First-principles data

compound  symmetry  method  result
In7GaAsSb7  #8  PBEsol  a-axis length 29.70 angstrom; unit-cell parameter b 4.538 angstrom; unit-cell parameter c 7.857 angstrom; crystal density 5.671 g/cm3; mean nearest-neighbour (NN) spacing 2.733 angstrom; angle β between the conventional lattice vectors a and c 95.07 °
AsCl5  P21/c  PBE+D3(BJ)  electron effective mass m* 1.13 m₀